crystal & space group & case & method & remark & result \\
\hline
CaCuO2 & Cmmm & - & DFT (PBEsol) & - & atomic volume 11.8 Å³/atom \\
La$_{2}$PtCu$_{3}$Al$_{4}$ & P-4m2 & Cd$_{Al}$ center (site 2 of 3), 1 in 16 & SevenNet-0 (machine-learned potential) & - & ΔE$_{sub}$ 0.72 eV \\
MgSc$_{3}$N & Pm-3m & Vac$_{Mg}^{0}$ center, 35-atom cell & DFT (PBEsol) & - & DOS near E$_{F}$ (about ±0.4 eV) 0.906 states/eV per atom \\
BaCdAsF & P4/nmm & (100) slab, 13.1 Å film & PET-MAD-S 1.6 (machine-learned potential) & - & E$_{surf}$ 0.69 J/m² \\
V$_{2}$IrC & R3m & - & SevenNet-0 (machine-learned potential) & - & ΔE$_{f}$ -0.53 eV/atom \\
BaCrS$_{3}$ & P6$_{3}$/mmc & Al$_{Cr}$ center, 1 in 6 & OFR2 & doubtful: the result may owe much to the strain of another method's geometry & total spin magnetic moment of the cell 7.228 μB \\
SnPtO4 & C2/m & sheet, 2 layers & r2SCAN+D3(BJ) & - & ionization energy 7.68 eV \\
ZrNbO$_{4}$F & P222$_{1}$ & N$_{O}$ center (next to 1 Nb), 1 in 16 & optPBE-vdW & doubtful: it includes the strain energy of another functional's geometry & ΔE$_{sub}$ 5.32 eV \\
Ti2GaC & R3m & Al substituting for Ga, 14.3% Al & hybrid DFT (HSE06) & - & DOS near E$_{F}$ (about ±0.4 eV) 0.259 states/eV per atom \\
Cs$_{3}$SbTe$_{3}$ & R3m & - & r2SCAN+rVV10 & - & conduction-band effective mass 0.52 m₀ \\
BaAl$_{2}$S$_{4}$ & P4/nbm & (100) slab, 15.3 Å film & DFT (PBEsol) & - & E$_{surf}$ 0.26 J/m² \\
PdCu5 & Cmmm & (100) surface, 3.7 Å film & DFT (r2SCAN) & - & DOS near E$_{F}$ (about ±0.2 eV) 0.304 states/eV per atom \\
Y$_{6}$GaSn$_{2}$ & P-62m & - & SevenNet-l3i5 (machine-learned potential) & - & bulk modulus 59 GPa \\
Ca$_{2}$SnBi$_{4}$ & I4/mmm & Vac$_{Ca}^{0}$ center, 28-atom cell & DFT (r2SCAN) & - & DOS near E$_{F}$ (about ±0.4 eV) 0.470 states/eV per atom \\
La$_{2}$PdGe$_{2}$ & C2/m & - & PET-OMAD-S (machine-learned potential) & - & atomic volume 23.6 Å³/atom \\
NiAu$_{4}$ & I4/m & (110) slab, 8.9 Å film & mBEEF & doubtful: it includes the strain energy of another functional's geometry & E$_{surf}$ 1.06 J/m² \\
ScAuIn & - & (11-20)-oriented film, about 9 Å thick, with Al for the outermost In & hybrid DFT (HSE06) & - & work function 4.28 eV \\
Zr$_{3}$CrAl$_{2}$C$_{2}$ & P3m1 & - & DFT (PBEsol) & - & DOS near E$_{F}$ (about ±0.4 eV) 0.522 states/eV per atom; spin polarization near the Fermi level 4.45 %; largest single-site spin moment (m$_{max}$) 1.116 μB \\
MgYCu & C2/m & Ag$_{Mg}$ center, 1 in 12 & DFT (r2SCAN) & - & unit-cell edge length a 10.29 Å; unit-cell parameter b 3.962 Å; lattice constant c 7.474 Å; mean dopant-site bond length (CN = 11) 3.098 Å; volumetric strain based on volume per atom -1.104 % \\
LuScO2 & R-3m & (11-20) surface, 5.2 Å film & r2SCAN+rVV10 & - & E$_{surf}$ 1.47 J/m² \\
Fe$_{2}$Pd$_{8}$Ag & - & (100)-oriented film, about 13 Å thick (on the ordered crystal's own axes) & DFT (r2SCAN) & - & work function 4.47 eV \\
Mg$_{3}$V$_{2}$O$_{8}$ & R-3m & (0001) slab, 13.7 Å film & HSEsol & doubtful: it includes the strain energy of another functional's geometry & E$_{surf}$ 1.75 J/m² \\
roquesite (CuInS$_{2}$) & - & - & PET-OMat-S (machine-learned potential) & - & G$_{VRH}$ 24.74 GPa; Hill-averaged Young's modulus 65.81 GPa; c$_{11}$ 82.89 GPa; c$_{12}$ 54.34 GPa; c$_{13}$ 55.45 GPa; c$_{33}$ 84.13 GPa \\
Ta$_{7}$Mo & Pmmm & - & DFT (r2SCAN) & - & unit-cell edge length a 3.284 Å; unit-cell parameter b 4.650 Å; lattice constant c 9.281 Å \\